HISS predicts that substitutional potassium on the gallium site (K$_{Ga}$) in hexagonal gallium nitride (total spin moment of 1 μB in the -1 charge state and 0 μB in the -2 charge state) (remark: such values missed their lab check) has a vertical emission energy for radiative capture of an electron by the defect in charge state -1 of 1.26 eV, a vertical photoionization energy for electron emission from charge state -2 of 2.79 eV, a vertical transition energy for radiative hole capture, initial charge state -2 of 1.27 eV and a Franck-Condon photoionization energy for hole release from charge -1 of 2.80 eV.
HSE06 on r2SCAN geometries predicts that the recoil ejection of MoO6S from the surface of monolayer of MoS2, then modified (added O: 5.7 per nm²) (T = 0 K, supercell area 1.40 nm², outward normal recoil of the whole MoO$_6$S species, with its Mo atom 2.66 Å deeper than the topmost atom and 1 Mo–O bond to the surface) (remark: not checked against measurements) has an unrelaxed removal energy of neutral MoO$_6$S (all atoms fixed) of 2.77 eV.
r2SCAN ΔSCF on r2SCAN+rVV10 geometries gives a Si atom (bonded to 2 F, and to 2 Ru of the surface) of intact adsorbed SiF2 on bare RuAl (110) substrate (surface concentration Γ = 1.00 nm⁻²) (remark: its lab check passed, but had no case like this) a Si 2p3/2 core-level binding energy relative to E$_F$ (calibrated against one experimental peak) of 100.31 eV.
PBE0-D3(BJ) gives the gas-phase reaction Ti(OEt)4 + H2S → Ti(OEt)3(SH) + EtOH a modulus of the imaginary harmonic frequency of the transition structure of 864 cm-1, a S-H distance of the breaking bond at the TS of 1.596 angstrom, a Ti-O distance of the breaking bond at the TS of 1.955 angstrom, a forming O-H bond length in the transition state of 1.238 angstrom and a forming Ti-S bond length in the transition state of 2.916 angstrom.
ωB97M-V//ωB97X-D3(BJ) predicts that gaseous SiF(NCO) (name: fluoro(isocyanato)silicon) has a Si 3p contribution to the orbital occupied by the extra electron at the optimized anion geometry of 86 %, a F 2p contribution to the orbital occupied by the extra electron at the optimized anion geometry of 5 % and a r$_{rms}$ of the extra electron's orbital in the relaxed anion of 2.2 angstrom.
DD-PBE0 predicts that interstitial oxygen in amorphous indium gallium zinc oxide (In:Ga:Zn = 3:2:1) (at a site where it rests at charge 0 as a peroxide ion, with O bonded to In at 2.35 Å, In at 2.38 Å, In at 2.44 Å, and O bonded to In at 2.13 Å, In at 2.17 Å, In at 2.43 Å) (remark: a learned potential made the glass; not checked against measurements, and a related check on crystals missed; a single hole may be bound too weakly; one site in one model) has an effective U of the defect of -0.02 eV.
HSE06 gives interstitial aluminum (Al$_{i}$) in cubic gallium phosphide (remark: a lower state may be missing; the guest may have taken a host atom's site; a charge may not be stable; this method missed its lab check) a (+1/-1) CTL above the VBM of 2.17 eV and a (+1/-1) CTL below the CBM of 0.09 eV.
r2SCAN+rVV10//rev-vdW-DF2 predicts that Al–H bond cleavage in AlH(N(CH$_3$)$_3$)* to form Al(N(CH$_3$)$_3$)* and H* on Pt(111) (remark: the same calculation in rev-vdW-DF2 missed its lab check; a pose with a barely broken bond is lower; the saddle is mainly another motion than the bond's breaking) has a transition-state energy relative to the adsorbed reactant of 0.00 eV.
PBEsol predicts that cobalt on a lattice site (Co$_{W}$) in W (tungsten) (Im$\bar{3}$m) (remark: this method missed its lab check) has a relaxation volume of -3.9 Å^3, a strain derivative of the formation energy under tensile biaxial strain in the (110) plane of 93 meV/% and a ∂E$_{form}$/∂ε for [100] uniaxial loading with free lateral relaxation, tensile strain positive of 35 meV/%.
HISS gives H_i near the a-HfO$_2$/a-SiO$_2$ interface (distance to interface 2 = 4.0 Å, in a-SiO$_2$, CN(O) = 1 at q = +1, CN(Si) = 1 at q = -1) (remark: one site in one model; a metastable level in HSE06; includes a wider rearrangement of the stack; its depth differs with its charge; the same calculation in HSE06 missed its lab check) a 0/-1 CTL referenced to the VBM of amorphous HfO$_2$ of 3.76 eV.
ωB97M-V/C-PCM//B3LYP-D4 gives the aqueous cleavage of the Si-O bond of Si(OH)3-OGe(OH)3 (a cluster model of SiGe's oxide) by acid hydrolysis with H3O⁺ (3 further explicit waters, etchant at 1 mol/L, associative path) (remark: this method missed its lab check; probably too high, as the hydronium must stay beside the bond) a ΔG$_{RC}$ relative to isolated reactants (T = 25 °C) of 30.9 kJ/mol, a free energy of TS1 (Si–O formation with H transfer) relative to the isolated reactants at 25 °C of 82.7 kJ/mol, a free-energy difference at 25 °C (first intermediate, an adduct, minus separated reactants) of 78.9 kJ/mol, a relative Gibbs energy of the adduct INT2 (25 °C, separated reactants as zero) of 92.3 kJ/mol and a Gibbs free energy of the product complex relative to the separated reactants at 25 °C of 49.2 kJ/mol.
HSE06 on r2SCAN+rVV10 geometries gives tetragonal (P42/nmc) Hf0.5Zr0.5O2 with La on 3.12% of the cation sites and Ta on 3.12% of the cation sites (stress-free, one quasi-random Hf15Zr15LaTaO64 cell) (remark: not checked against measurements) a calculated bandgap (counting any defect levels) of 5.57 eV.
HSE06 on r2SCAN geometries gives an O atom (bonded to 1 In, 1 Ga and 1 Zn; 3.83 Å from the defect) at interstitial H (charge -1; as H on metal; nearest metals In at 1.8 Å, In at 2.0 Å, In at 2.9 Å, Zn at 3.0 Å and Zn at 3.0 Å) in amorphous multicomponent oxide with In, Ga and Zn cations in a mole ratio of 1:1:2 (remark: such values missed their lab check; a learned potential made the glass; usually not the lowest form at this charge; includes a lasting rearrangement of the glass) a C_Q(¹⁷O) of 5.72 MHz.
rev-vdW-DF2 predicts that the formation of Al(N(CH$_3$)$_2$)3I* and TaI$_4$* from Al(N(CH$_3$)$_2$)3* and TaI$_5$* on the Al termination of Al$_3$Ta(110) (remark: this method puts whole depositions too far uphill) has a reaction energy for separately adsorbed reactants and products of -0.77 eV.
LAK on r2SCAN geometries gives an O atom (bonded to 1 In, 1 Ga and 2 Zn; 2.74 Å from the defect) at an O vacancy holding two H (charge 0; as two H on metals; the missing O was bonded to 1 Ga and 2 Zn; nearest metals Zn at 1.5 Å, Zn at 2.7 Å, Zn at 2.8 Å, Zn at 3.5 Å and Ga at 3.5 Å) in amorphous InGaZnO4 (remark: such values missed their lab check; a learned potential made the glass; the structure isn't a minimum in HSE06; includes a lasting rearrangement of the glass) a C_Q(¹⁷O) of -1.38 MHz.
RPBE//r2SCAN+rVV10 predicts that the ligand transfer F* + SiCl2(CH3)2 → Cl* + SiFCl(CH3)2, which hands Cl to a top Ga atom (originally bonded to 5 F) on GaF3(01-12) at its fivefold site (2.01 nm² cell) (remark: r2SCAN+rVV10 missed its lab check on barriers; the ligand ends on another atom) has an overall activation barrier including product desorption (maximum energy increase from any state to a subsequent one) of 0.77 eV.
ωB97M-V/SMD//B3LYP-D4 gives the first transition state in the aqueous cleavage of the Si-O bond of Si(OCH3)2(CH=CH2)-OCH3 by OH⁻ (3 further explicit waters, etchant at 1 mol/L, associative path; at this point: Si-O forms) a bond order (Wiberg) of the Si–O linkage to the departing fragment of 0.70, a charge of the central Si in Knizia's intrinsic atomic orbital scheme of 1.76 e, an IAO partial charge of the leaving oxygen atom of -0.72 e and a Si-O Wiberg bond order (forming bond) of 0.16.
a collision-limit estimate on PBE0-D3(BJ) predicts that the gas-phase reaction SnMe3(iPr) → SnMe3 + iPr (remark: not checked against measurements) has a log10 of the upper limit to the high-pressure-limit rate constant (s⁻¹) at 200 °C of -7.5, a log10 of the upper limit to the high-pressure-limit rate constant (s⁻¹) at 300 °C of -2.8 and a log10 of the upper limit to the high-pressure-limit rate constant (s⁻¹) at 400 °C of 0.5.
r2SCAN+rVV10//rev-vdW-DF2 predicts that the elementary step *BI → *B + *I on Cu(111) (remark: not checked against measurements) has a reaction energy for separately adsorbed reactants and products of 0.03 eV.
transition-state theory on rev-vdW-DF2//r2SCAN+rVV10 predicts that the reaction [C2H3O2]* + Ru(dmbd)(CO)3 → [C2H3O2]Ru(dmbd)(CO)2* + CO (Ru(dmbd)(CO)3 = tricarbonyl(2,3-dimethylbutadiene)ruthenium) at a full inhibitor layer of acetic acid (bound by AcOH → C2H3O2* + ½ H2; 5.6 per nm²) on clean (100) surface of TiN (10 Pa gas pressure, 1.78 nm² cell) (remark: not checked against measurements; from a constrained structure, not a true saddle; its electronic state is in doubt; the final products' energy is unknown; with estimated vibrations) has a lg(r$_{net}$ / s⁻¹) per site, competing pathways excluded, T = 150 °C of -52.6, a lg(r$_{net}$ / s⁻¹) per site, competing pathways excluded, T = 250 °C of -43.2 and a lg(r$_{net}$ / s⁻¹) per site, competing pathways excluded, T = 350 °C of -36.8.
PBE0-D4//rev-vdW-DF2 gives the sublimation Ta2I10(s) → Ta2I10(g) (molecular crystal, space group P-1, 1 formula unit per primitive cell, hypothetical packing copied from the Nb analogue) (remark: the same calculation in rev-vdW-DF2 missed its lab check on differences between like compounds) an E$_{sub}$ (no ZPE or thermal corrections) of 218.9 kJ/mol, a ΔH$_{sub}$(298 K) of 213.9 kJ/mol and a D4 dispersion contribution to the static sublimation energy of 231.0 kJ/mol.
PBE0-D3(BJ)//ωB97X-D3(BJ) predicts that the gas-phase dissociative electron attachment e⁻ + InMe(NMe2) → In(NMe2)⁻ + CH3 (remark: not checked against measurements) has a thermodynamic energy threshold E$_{thr}$ at 0 K of 0.58 eV.
ωB97X-D3(BJ) predicts that the oxidative addition reaction Ru(CO)$_3$ + SiH$_2$Cl$_2$ → RuH(SiHCl$_2$)(CO)$_3$ in the gas phase has a Hirshfeld atomic charge on ruthenium in reactant 1 of 0.20 e, a R_Si–H (reacting bond in reactant 2) of 1.47 angstrom, a Mayer bond order of the reacting Si-H bond in the second reactant of 0.94 and a Si Hirshfeld charge (reactant 2) of 0.35 e.
r²SCAN gives an O atom (bonded to 4 Hf at 2.09 to 2.24 Å; 4.1 Å into the monoclinic HfO2(001) from the electrode's outer plane) in a stack of TiN(111)/monoclinic HfO$_2$(001)/TiN(111) capacitor (remark: one small model of the interface) a ground-state atoms-in-molecules (AIM) charge on O of -1.38 e and an electron gain Δn at the core-hole site (bands within ~1 eV of E$_F$) of 0.00.
B3LYP-D4/C-PCM gives the second intermediate in the aqueous cleavage of the Si-Ge bond of SiH2(OH)-GeH3 (a cluster model of SiGe) by F⁻ (3 further explicit waters, etchant at 1 mol/L, associative path; at this point: with the bond broken and a new group on the center) a Si–Ge distance to the leaving group of 4.401 angstrom, a new-bond length d(Si–F) of 1.638 angstrom and a ∠(new ligand–central atom–leaving group) of 83 degrees.
rev-vdW-DF2 predicts that an ordered monolayer of the amine C8H19N (R-NH2 → RNH2*, R = octyl) on bare monoclinic HfO2(-111) (2.29 molecules per nm², 1 per cell) (remark: not checked against measurements) has an energy of reaction per attached molecule starting from the unfunctionalised substrate and the gas (negative if downhill) of -1.97 eV and an area-normalised energy of reaction between the uncoated substrate and the vapour (negative when exothermic) of -4.5 eV/nm².
r2SCAN with HSE06 band edges predicts that substitutional arsenic on the scandium site (As$_{Sc}$) in ordered Sc$_{0.125}$Al$_{0.875}$N (Cm) (atomically ordered alloy, each species in equilibrium with its pure elemental phase) (remark: not checked against measurements) has a formation energy ΔE$_f$ with the Fermi level at the center of the bandgap of 4.66 eV and a ground-state defect charge for E$_F$ − E$_V$ = E$_g$/2 of 2 e.
scalar-relativistic r2SCAN gives the isolated neutral Na–Mn diatomic system (lowest-energy state found, with respect to the isolated atoms) (remark: not checked against measurements) a pair potential V(r) at r = 2.8 Å of -0.198 eV.
PBE0-D3(BJ)//ωB97X-D3(BJ) gives the gas-phase dissociative ionization e⁻ + MgCpH → MgCp⁺ + H + 2 e⁻ (remark: not checked against measurements) a thermodynamic energy threshold E$_{thr}$ at 0 K of 9.47 eV.
transition-state theory with Eckart tunneling on ωB97M-V//ωB97X-D3(BJ) predicts that the gas-phase abstraction pathway from SiH$_2$Cl$_2$ + CH$_3$ to SiH$_2$Cl + CH$_3$Cl has a log10 of the per-collision reaction probability at 100 °C in the high-pressure limit of -22.4, a log10 of the per-collision reaction probability at 200 °C in the high-pressure limit of -18.3, a log10 of the per-collision reaction probability at 300 °C in the high-pressure limit of -15.5 and a log10 of the per-collision reaction probability at 400 °C in the high-pressure limit of -13.6.
HSE06 gives Br adatom on free-standing monolayer 2H-WSe$_2$ (remark: such sites, shapes and spins missed their lab check) a net magnetic moment from spin at q = +1 of 0.0 μB, a d$_{NN}$(Br–Se), q = +1 of 2.34 angstrom, a vertical distance of Br above the outermost atomic plane, charge +1 of 2.17 angstrom, a Bader charge on Br (q = +1) of -0.13 e, a net magnetic moment from spin at q = 0 of 1 μB and a d$_{NN}$(Br–Se), q = 0 of 2.75 angstrom.
RPBE on rescaled rev-vdW-DF2 geometries gives N substituting for one Si atom in the top layer of Si/Ti-terminated TiSi(210) (axes b < c < a) (remark: the same calculation in rev-vdW-DF2 missed its lab check on pure metals) a ΔE$_{sub}$ (N from NH$_3$(g) − 3/2 H$_2$(g), Si to Si(s)) of 1.10 eV and an E$_{seg}$ (vs. equivalent site 5.0 Å deep, negative when this site is preferred) of -0.72 eV.